r2SCAN-L run on Hf2ZrN2 in R3m finished: heat of formation = -1.58 eV per atom
PBEsol+D3(BJ)+U run on EuHg in R3̄m finished: N(E) within ~0.4 eV of E_F = 0.782 states/eV per atom, DOS spin polarization near E_F = 19.02 %, largest on-site spin moment = 6.803 μB
mTASK run on Ge₂Se₈SiSn in P4̄, +1% biaxial strain parallel to (100), zero out-of-plane strain finished: calculated minimum vertical band gap = 2.950 eV
PBEsol run on Ag₂BaCuIn in I4mm, under uniaxial strain of -1.5% in the [001] direction finished: N(E) within ~0.2 eV of E_F = 0.431 states/eV per atom, energy relative to the unstrained structure = 0.526 meV atom⁻¹, σ_uniaxial (tensile > 0) = -0.567 GPa
MGGAC run on Ag₂HfO₆W in R3 (remark: doubtful) finished: directionally averaged hole effective mass (harmonic mean) = 2.249 m₀
r²SCAN run on O₅Ti₄ in I4/m, +2% biaxial strain parallel to (001), zero out-of-plane strain (remark: doubtful) finished: energy relative to the unstrained structure = 12.55 meV atom⁻¹
PBEsol run on AuCs₅O₂Se in P4/mmm, in the Cs₅AuO₂Te lattice finished: optical transition energy (median) = 5.690 eV
LDA run on HfTiFe3Sb2 in R3m, on the lattice of HfTiFe3As2 finished: calculated bandgap energy = 0.67 eV
r²SCAN run on CSiSnTa in Pmm2 finished: reflectance R at λ = 589 nm = 45.78 %, real refractive index (589 nm) = 2.821, optical extinction coefficient at a wavelength of 589 nm = 2.492, real refractive index (193 nm) = 1.781, optical extinction coefficient at a wavelength of 193 nm = 2.188
r²SCAN run on Co₄Ga₃V in Cmcm, at 10 GPa finished: N(E) within ~0.4 eV of E_F = 0.454 states/eV per atom, DOS spin polarization near E_F = 55.91 %, largest on-site spin moment = 0.710 μB
PBEsol+DMFT run on HfN₄Nb₂Zr in P3m1 finished: max. long-lived d moment (PM state) = 0.090 μB, largest instantaneous d-electron local moment = 1.680 μB, mass enhancement m*/m = 1.049
r²SCAN run on Fe2GaC in P-6m2, -3% biaxial strain in the (10-10) plane finished: volume = 10.2 Å3/atom